Calculated properties

Task: estimate the r²SCAN+rVV10 result for amorphous Ga27Ge5Se68 (remark: a learned potential made the glass).
Answer: constant-volume specific heat (harmonic approximation, 100 K) 0.222 J/(g K), constant-volume specific heat (harmonic approximation, 150 K) 0.268 J/(g K), constant-volume specific heat (harmonic approximation, 200 K) 0.291 J/(g K), constant-volume specific heat (harmonic approximation, 250 K) 0.303 J/(g K), constant-volume specific heat (harmonic approximation, 300 K) 0.310 J/(g K) and constant-volume specific heat (harmonic approximation, 400 K) 0.317 J/(g K)